Simulation summary

When MgSn3 [P63/mmc] is calculated with r²SCAN+SOC, the V/N is 25.4 A^3/atom.